hexagonal lanthanum(III) oxide [P-3m1], Ti replacing La (Ti_La), net spin 1 μB at charge 0 and 0 μB at charge -1, in a metastable form at charge -1 by r²SCAN (remark: from an extrapolated curve; such values missed their lab check) => relaxation energy (charge -1, from the geometry of charge 0) 0.79 eV, Huang Rhys factor (charge -1, from the geometry of charge 0) 25
the aqueous cleavage of the Si-O bond of Si(OH)3-OH by H3PO4, 6 further explicit waters, etchant at 1 mol/L, associative path by ωB97M-V/SMD//B3LYP-D4 (remark: this method missed its lab check) => Gibbs energy of the product complex relative to the separated reactants (25 °C) 15.7 kJ/mol
clean Al(111), band of the C-C stretch of CH bonded to two C (mixed with the bend of CH bonded to two C; the highest in wavenumber of 4 such; one mode per cell) at the reacting site after the step RuCp2 → Ru(C5H5)* + C5H5*, 1.1 nm² cell by GGA-PBEsol (remark: the product may have lower forms) => mean length of the stretching bonds 1.403 Å
the aqueous cleavage of the Mo-O bond of MoO2(OH)-OMoO2OH (a cluster model of MoO3) by HF, no further explicit waters, etchant at 1 mol/L, a path on which the metal first binds the new group by ωB97M-V/C-PCM//B3LYP-D4 (remark: this method missed its lab check; includes the metal's uptake of water; the metal may hold too few waters; forms with a further bridge, which can be much lower, were left out) => Gibbs energy of the reactant complex relative to the separated reactants (25 °C) 21.7 kJ/mol, Gibbs energy of the first transition state relative to the separated reactants (Mo-F forms and H transfer, 25 °C) 37.9 kJ/mol, Gibbs energy of the intermediate relative to the separated reactants (with the bond whole and a new group other than water on the metal, 25 °C) -23.0 kJ/mol, Gibbs energy of the second transition state relative to the separated reactants (Mo-O breaks, 25 °C) 25.3 kJ/mol, Gibbs energy of the product complex relative to the separated reactants (25 °C) 25.3 kJ/mol
reaction Ir(MeCp)(chd)* + O* → Ir(cyclo[CH2CHCHCHCHCH])(MeCp)* + OH* on Ir(211) precovered with 7.7 O per nm², 1.82 nm² cell, chd: 1,3-cyclohexadiene by optB88-vdW//rev-vdW-DF2 (remark: the same calculation in rev-vdW-DF2 missed its lab check on clean surfaces' barriers; the barrier may be far too high, as the path may not begin at the reactant's lowest pose; it binds differently on the clean surface; the clean surface's cell may differ in width) => energy of the transition state less that on the clean surface, both relative to the gas 3.41 eV
dissociation of adsorbed RhF into adsorbed Rh and F on Rh(111) with 11.9 preadsorbed Zn atoms per nm², 1.01 nm² cell by optB88-vdW//rev-vdW-DF2 (remark: the same calculation in rev-vdW-DF2 missed its lab check on clean surfaces' barriers; the surface itself rearranges; the layer rearranges into a higher form than its reference, and a lower one may exist) => reverse activation barrier from the separately adsorbed products 0.35 eV
bare amorphous HfO2, surface Hf atom (bonded to 5 O, and to O of the adsorbate; 1.9 Å below the adsorbate-free surface's top heavy atom) beside reacted MeOH (split into CH3O (on Hf) and H (on O)), coverage 0.84 per nm² by HSE06 ΔSCF on r²SCAN+rVV10 geometries (remark: its lab check passed, but had no case like this; one small patch, and a learned potential made the glass; its calibration, in a metal, may not carry over; other products may be lower; less sure for a transition metal in a compound) => core-level Hf 4f7/2 binding energy (from the vacuum level of the adsorbate-free surface, calibrated to one measured line) 21.35 eV
amorphous In-Ga-Zn oxide (In:Ga:Zn = 1:4:1), In atom (bonded to 5 O; 2.76 Å from the defect) at interstitial H (charge -1; as a hydroxyl; nearest metals In at 2.4 Å, Ga at 2.5 Å, Ga at 2.7 Å, In at 2.8 Å and In at 2.8 Å) by HSE06 on r²SCAN geometries (remark: such values missed their lab check, which had only other elements; a learned potential made the glass; metals trap two of the electrons, and in HSE06 such forms are almost never as stable as charge +1; includes a lasting rearrangement of the glass) => quadrupole coupling C_Q of ¹¹⁵In -190 MHz
amorphous SiO2 with an orthorhombic Hf0.5Zr0.5O2(100) overlayer, O vacancy with added N (charge -1; 0.8 Å into the orthorhombic Hf0.5Zr0.5O2 from the interface; nearest its centre are N at 0.0 Å, Zr at 2.0 Å and Hf at 2.0 Å) in a stack by PBEsol on HSE06 geometries (remark: atoms' shifts narrowly missed their lab check; one small model of the interface; the alloy is an ordered stand-in) => initial-state Zr 3d binding-energy shift caused by the defect (one atom 3.1 Å from the defect's centre) -0.15 eV, initial-state O 1s binding-energy shift caused by the defect (one atom 3.1 Å from the defect's centre) -0.22 eV, initial-state Si 2p binding-energy shift caused by the defect (one atom 3.2 Å from the defect's centre) -0.24 eV, initial-state O 1s binding-energy shift caused by the defect (one atom 3.2 Å from the defect's centre) -0.22 eV
AlH2(C2H5) + SiH4 → AlH3 + SiH3CH2CH3 (gas-phase ligand exchange) by PBE0-D3(BJ)//ωB97X-D3(BJ) (remark: not checked against measurements) => reaction enthalpy at 298 K -3.3 kJ/mol
bixbyite indium sesquioxide [Ia-3], H replacing O (H_O), charge +1 by r²SCAN + T-matrix (remark: not checked against measurements; the defect's scattering is probably a little low; a charged defect's resonance can depend on the cell's size; rough, as an atom is too loosely held to be harmonic) => lowest resonant phonon-scattering frequency (sharp or broad, from the scattering phase shifts) 2.0 THz
MgO [Fm-3m], C on O's site by r²SCAN with HSE06 band edges (remark: a charge may not be stable; the carriers may be the host's own) => highest stable charge 6 e
Ti(OH)3-NHTi(OH)3 + H3PO4 reaction in water (Ti–N cleavage, cluster model of an oxidized Ti nitride surface), 3 further explicit waters, etchant at 1 mol/L, a path on which the metal first binds the new group by ωB97M-V/C-PCM//B3LYP-D4 (remark: this method missed its lab check; includes the metal's uptake of water; the metal may hold too few waters; forms with a further bridge, which can be much lower, were left out) => Gibbs energy of the reactant complex relative to the separated reactants (25 °C) -44.7 kJ/mol, Gibbs energy of the first transition state relative to the separated reactants (Ti-O forms, 25 °C) -47.6 kJ/mol, Gibbs energy of the intermediate relative to the separated reactants (with the bond whole and a new group other than water on the metal, 25 °C) -103.1 kJ/mol, Gibbs energy of the product complex relative to the separated reactants (25 °C) -132.3 kJ/mol
monoclinic zirconium oxide, Y replacing Zr paired with an O vacancy (Y_Zr–V_O), charge 0, spin 1/2, on the O site with 3 Zr at a mean 2.09 Å, about C1 symmetry, nucleus: Zr with 6 O at 2.04 to 2.26 Å, with the most spin by HSE (remark: hardly checked against measurements for such a metal; the orbital term is left out, and may be large; the isotropic part lacks core polarization) => axial ⁹¹Zr hyperfine coupling b (A∥ = a + 2b) -15.2 MHz
t-phase (P42/nmc) Hf0.5Zr0.5O2(100) capacitor with shorted top and bottom Ru(0001) electrodes, 8 cation planes thick, ordered alloy, clamped to the polar phase's lattice, pseudocubic indices, fourfold axis in the plane along the polar phase's long axis, hcp Ru strained to fit the film, abrupt single-domain model, at the narrower of its two interfaces by r²SCAN+rVV10 (remark: not checked against measurements; the electrode is strained by up to 5.9%; the film reconstructed here) => distance from the film's outermost cations to the electrode's first plane 2.80 Å, buckling of the electrode's first plane 0.24 Å, Bader charge of the nearer half of the electrode 0.09 e/nm², mean Bader charge of the film's outermost O -1.18 e, greatest height of the film's O beyond its outermost cations 1.34 Å
TiSi (titanium monosilicide) [Pnma], interstitial Br atom (Br_i), most stable site, Br takes a site of Si and pushes that atom out, Br next to 5 Ti and 2 Si, host Si displaced off the lattice sites by r²SCAN => Bader charge of Br -0.92 e, Bader volume of Br 19.7 Å³